DFT results

Compound, Space group, Case, measured, Method, Remark, Result
tetragonal Al5 Nb1 Ti2, I4/mmm, -, -, GGA-PBEsol, -, V/N 15.7 Å3/atom
hexagonal N1 Sc1 Sn1 Ti1(101̄0) surface, P6₃mc, film thickness 13.7 Å, -, DFT-LDA, doubtful: it includes the strain energy of another functional's geometry, γ_surf 2.29 J/m^2
triclinic ordered SnS₁.₅Te₀.₅, P1, "neutral Oᵢ, 24-atom supercell, elemental reference states", -, MACE-MPA-0 (machine-learned potential), doubtful: it includes the strain energy of another functional's geometry, defect formation enthalpy ΔHf -0.95 eV
AgGaTe2, R3m, "Sb substituting for Te (next to 1 Ag and 3 Ga), 1 in 14", -, DFT-LDA, -, electronic DOS in a window of about ±0.4 eV centered on the Fermi energy 0.225 states/eV per atom
Sc5Pd2As, Fmmm, "neutral As-on-Pd antisite, 32-atom cell", -, r²SCAN+SOC, -, electronic DOS in a window of about ±0.4 eV centered on the Fermi energy 0.863 states/eV per atom
orthorhombic Cu1 Ir3 La4, Pmm2, "neutral Va_La (next to 4 Cu and 3 Ir), calculated in a cell of 32 atoms", -, r²SCAN, -, electronic DOS in a window of about ±0.4 eV centered on the Fermi energy 0.485 states/eV per atom
monoclinic Cu5 Ir1 Ni1, Cm, -, -, r²SCAN-L, doubtful: it includes the strain energy of another functional's geometry, enthalpy of formation 0.07 eV atom⁻¹
BiInO3, R3c, "Ga substituting for In, 1 in 8", -, PET-MAD-S 1.6 (machine-learned potential), -, substitution energy -0.34 eV
tetragonal Ir4 Mg1(110) surface, I4/m, film thickness 17.2 Å, -, OFR2, -, calculated energy band gap 0.00 eV
monoclinic Ba1 In1 Pt2 Sn1(010) surface, P2₁/m, film thickness 4.7 Å, -, GGA-PBEsol, -, γ_surf 0.76 J/m^2
tetragonal ordered Ba₀.₅Sr₀.₅Zn, P4/mmm, -, -, r²SCAN+D4+SOC, -, electronic DOS in a window of about ±0.4 eV centered on the Fermi energy 0.741 states/eV per atom
MoP2, Cmc21, "Ru substituting for Mo, 1 in 12", -, r²SCAN+D3(BJ)-ATM, -, electronic DOS in a window of about ±0.4 eV centered on the Fermi energy 0.168 states/eV per atom
rhombohedral Ge1 O6 Sn2 Zn1, R3, -, -, DD-PBE0, -, calculated max. energy gap near EF 2.349 eV; calculated occupied-unoccupied gap 2.349 eV
MnAl6Si2, P-62m, "(10-10) surface, 5.9 Å film", -, GGA-PBEsol, -, work function 4.18 eV
tetragonal Cu2 La1 P2(100) surface, P4/nmm, film thickness 8.4 Å, -, PBEsol+SOC, -, electronic DOS in a window of about ±0.2 eV centered on the Fermi energy 0.224 states/eV per atom
orthorhombic Au2 Cu3 Zn3, Pmmm, "neutral Cᵢ, calculated in a cell of 32 atoms", -, r²SCAN, -, electronic DOS in a window of about ±0.4 eV centered on the Fermi energy 0.268 states/eV per atom
rhombohedral Cr3 N2, R3̄c, -, -, DFT-LDA, -, electronic DOS in a window of about ±0.4 eV centered on the Fermi energy 1.005 states/eV per atom
tetragonal Ba1 Cu1 Ge3, I4mm, "Sr_Ba, substitution level 1/5", -, MACE-MPA-0 (machine-learned potential), -, substitution energy 0.05 eV
tetragonal Ga2 Ti1 Zr2(101) surface, P4/mbm, film thickness 6.6 Å, -, r²SCAN, doubtful, electronic DOS in a window of about ±0.2 eV centered on the Fermi energy 0.743 states/eV per atom; DOS spin polarization near EF -0.86 %; largest atomic spin magnetic moment 1.409 μB
rhombohedral Al2 C3 V5, R3̄m, -, -, GGA-PBEsol, -, electronic DOS in a window of about ±0.4 eV centered on the Fermi energy 0.504 states/eV per atom
tetragonal Ba1 Ga2 Pt2(100) surface, P4/nmm, film thickness 8.9 Å, -, DFT-LDA, -, work function 3.29 eV
Rh1 Sr2, -, "(111)-cut slab, with a thickness of about 8 Å", -, HSE, doubtful: this k-mesh is coarse for a metal, work function 2.57 eV
Sc3Ru3Ge2Si, P-62m, "neutral H interstitial, 27-atom cell", -, r²SCAN, -, maximum displacement of a host atom from its unrelaxed position 0.066 Å
In3GaP3Sb, Amm2, "neutral P-on-Ga antisite, 32-atom cell", -, GGA-PBEsol, -, total spin moment per cell 0.100 μB; largest atomic spin magnetic moment 0.014 μB
orthorhombic Co5 Ti3, Cmmm, "Sc_Ti (10-fold site), substitution level 1/12", -, GGA-PBEsol, -, electronic DOS in a window of about ±0.4 eV centered on the Fermi energy 0.815 states/eV per atom; DOS spin polarization near EF -13.69 %; total spin moment per cell 2.704 μB; largest atomic spin magnetic moment 0.477 μB
triclinic C1 N2 Tl2, P1̄, -, -, r²SCAN, -, cell length a 5.322 Å; b-axis lattice constant 6.857 Å; cell parameter along the c axis 9.837 Å
orthorhombic Bi1 Ni2 S1, Pmma, "isolated sheet, 1-layer", -, r²SCAN+rVV10, -, enthalpy of formation -0.20 eV atom⁻¹
triclinic Cd1 S2 Se4 Zn5, P1, "Fe_Zn (site 5 of 5), substitution level 1/10", -, r²SCAN, -, total spin moment per cell 4.001 μB; largest atomic spin magnetic moment 3.456 μB
α-rhombohedral B, -, "Co_B (7-fold site), substitution level 1/48", undoped B (phase not stated): band gap 1.6 eV, PBE0, -, calculated max. energy gap near EF 2.404 eV; calculated occupied-unoccupied gap 2.404 eV
rhombohedral Hf2 Pt1 V3, R3̄m, "neutral Pt_Hf, 24-atom supercell, elemental reference states", -, r²SCAN+rVV10+SOC, -, defect formation enthalpy ΔHf 0.56 eV
tetragonal Ag1 O4 V1 Zn1, I4̄, -, -, GGA-PBEsol, -, B0 64 GPa
trigonal ordered Hf₀.₂Ti₀.₈Se₁.₆Te₀.₄, P3̄m1, "neutral Hᵢ, 45-atom supercell, elemental reference states", -, HSE06+D3(BJ), doubtful: it includes the strain energy of another functional's geometry, defect formation enthalpy ΔHf 0.34 eV